[Stillinger-Weber (force field)] Zn3SSeTe (Cm), -1.6% [010] uniaxial strain: V/N = 23.6 Å³ per atom
[PBEsol] LiSbOTe (R3m): hole effective mass m_h* harmonically averaged over directions = 0.241 mₑ